Simulation summary

monoclinic hafnium oxide, Ni(Hf) defect, total magnetic moment 1 μB for q = -1 and 2 μB for q = -2 by HISS (remark: the spin is unsure; such values missed their lab check) => photon energy of vertical emission on electron capture at charge -1, if radiative 3.46 eV, E_abs for electron photoemission to the conduction band from q = -2 (vertical) 6.03 eV
amorphous SiO2 with 4.1 OH per nm², N atom (in C3H10N, which has no bond to the surface; bonded to H and 3 C; donating an H bond to O) of reacted NMe3 (turned into C3H10N (with H from the slab, with no bond to the surface)), coverage 0.69 per nm² by PBEsol ΔSCF on r2SCAN+rVV10 geometries (remark: not checked against measurements; one small patch, and a learned potential made the glass; the surface is metastable, as it has a lower form; other products may be lower) => core-level N 1s binding-energy shift (relative to N bonded to 3 C in gaseous NMe3) 2.57 eV
Ta (space group Im-3m), in tension along [110], other stresses relaxed by DFT (r2SCAN) => lowest phonon frequency at 7.5% tensile strain (small-supercell wavevectors, translational modes excluded, negative if imaginary) -0.17 THz
clean ZrAl(001) surface (CrB-type structure), (1×1) slab by LAK + Boltzmann transport (remark: the same calculation in r2SCAN missed its lab check on pure metals) => complement of the specularity parameter, 1 - p (0 for specular scattering) 0.052, Δρ·d per surface, thick-film limit, averaged over current directions 1.16 μΩ cm nm, surface-scattering contribution to the resistivity–thickness product per surface, thick-film limit, current along [100] 0.36 μΩ cm nm, surface-scattering contribution to the resistivity–thickness product per surface, thick-film limit, current along [010] 1.95 μΩ cm nm, degree of diffuse electron scattering 1 - p without relaxation (0 when purely specular) 0.064, fully diffuse value of one surface's contribution to (ρ − ρ0)d in a thick film 22.42 μΩ cm nm